Simulation summary

Zn2SnO4 in P4122, Mn on Zn's site, on the 4a site with 6 O neighbours at a mean 2.13 Å / HSE06 (remark: this charge state isn't settled) / closest manganese–oxygen distance, charge state +3: 1.89 angstrom / Mn dopant offset from the lattice site at q = +3: 0.09 angstrom / closest manganese–oxygen distance, charge state +2: 1.89 angstrom / Mn dopant offset from the lattice site at q = +2: 0.09 angstrom / closest manganese–oxygen distance, charge state +1: 1.92 angstrom / Mn dopant offset from the lattice site at q = +1: 0.08 angstrom
tetragonal BaTiO₃ in P4mm, tetragonal, Mn replacing Ti (Mn_{Ti}) / HSE06 (remark: the perfect host is probably unstable at 0 K) / closest manganese–oxygen distance, charge state +1: 1.80 angstrom / Mn dopant offset from the lattice site at q = +1: 0.12 angstrom / closest manganese–oxygen distance, charge state 0: 1.79 angstrom / Mn dopant offset from the lattice site at q = 0: 0.09 angstrom / closest manganese–oxygen distance, charge state -1: 1.95 angstrom / Mn dopant offset from the lattice site at q = -1: 0.09 angstrom
ferroelectric SrBi₂Ta₂O₉, Mn replacing Bi (Mn_{Bi}) / r²SCAN / closest manganese–oxygen distance, charge state +4: 1.57 angstrom / Mn dopant offset from the lattice site at q = +4: 0.91 angstrom / closest manganese–oxygen distance, charge state +3: 1.56 angstrom / Mn dopant offset from the lattice site at q = +3: 0.88 angstrom / closest manganese–oxygen distance, charge state +1: 1.82 angstrom / Mn dopant offset from the lattice site at q = +1: 1.65 angstrom